Within DFT (r2SCAN), C15b YMgNi$_{4}$ (remark: the magnetic order is undecided) is found to have a magnetic moment per atom of 0.1 μB per atom.

Within DFT (r2SCAN), Fe7Ga (space group I4/mmm) is found to have a magnetic moment per atom of 2.2 μB per atom.

Within r²SCAN+U+rVV10, Al2VO5 (space group C2/c) is found to have a magnetic moment per atom of 0.0 μB per atom.

BaTe4O9 (space group C2/c) was studied in DFT (r2SCAN), where its magnetic moment per atom equals 0.0 μB per atom.

Within DFT (r2SCAN), W$_{2}$FeB$_{2}$ (tungsten iron boride) (space group P4/mbm) is found to have a magnetic moment per atom of 0.0 μB per atom.

Within DFT (r2SCAN), La3RhPd (space group R3) is found to have a magnetic moment per atom of 0.0 μB per atom.

La2NiCoO6 (space group P21/c) was studied in r²SCAN+U, where its magnetic moment per atom equals 0.3 μB per atom.

the Hf-Co-Be compound Hf$_{6}$Co$_{8}$Be$_{15}$ (space group Fm$\bar{3}$m) was studied in DFT (r2SCAN) (remark: the magnetic order is undecided), where its magnetic moment per atom equals 0.0 μB per atom.